Sc2RuAl (Fm-3m); HSE06; density of states within about 0.2 eV of the Fermi energy 0.468 states/eV per atom; average band velocity magnitude at E_F 5.197 10⁵ m/s
BaMg3La2 (P4/mmm), -1.5% uniaxial strain along [110]; LDA; V/N 31.1 Å³ per atom
SrYAgTe3 (Cmcm), on the lattice of BaYAgTe3; r2SCAN; ε(0) 19.7
indium tantalate (InTaO4) (C2/m), +1.5% uniaxial strain along [010], other dimensions held; PET-MAD-S 1.6 (machine-learned potential); E(ε) − E(0) 3.014 meV atom⁻¹; stress along the uniaxial loading direction (positive for tension) 4.478 GPa
Pd3Au (I4/mmm), -1.5% biaxial strain in the (100) plane; LDA (VWN); density of states within about 0.2 eV of the Fermi energy 1.605 states/eV per atom; average band velocity magnitude at E_F 2.388 10⁵ m/s
Ba2AgAu4As3 (P-4m2); PBEsol+D3(BJ); V/N 21.8 Å³ per atom
Hf4CoAl (I422); rVV10; V/N 19.2 Å³ per atom
Sn2CdS2Se (P3m1); HSE12; calculated min. direct gap 0.822 eV; hole eff. mass (directional harmonic avg.) 0.419 m_e
Ti3TaNb2W3Al3 (Imm2), +2% biaxial strain in the (001) plane, other dimensions held; PBEsol (remark: without LO-TO splitting); highest optical phonon frequency at Γ 322 cm-1
stannite Cu2ZnGeTe4, -4.5% uniaxial strain along [110], other dimensions held; HSE06; calculated bandgap 0.20 eV
PtNiGeSi (Pmn21); r2SCAN; intrinsic resistivity at 300 K 19.0 uOhm cm
GeSiS2Se2 (C2); LDA; calculated bandgap 1.44 eV
Tl2ZrBr5I (I4mm), on the lattice of Cs2ZrBr5I; HSE06; average nearest-neighbour interatomic distance 2.827 Å; mean distance between the thallium site and the 12 closest atoms 4.043 Å
chalcopyrite zinc germanium arsenide, +3.6% biaxial strain in the (001) plane; r2SCAN; strain perpendicular to the (001) plane -3.389 %
Ba2AuO3 (Immm); r2SCAN; formation energy per atom -2.04 eV/atom
BaSrPd2As2 (P-3m1); r2SCAN; mass per unit volume 6.517 g/cm³; average nearest-neighbour interatomic distance 2.795 Å; a-axis length 4.321 Å; lattice constant c 9.259 Å; mean distance between the palladium site and the 3 closest atoms 2.495 Å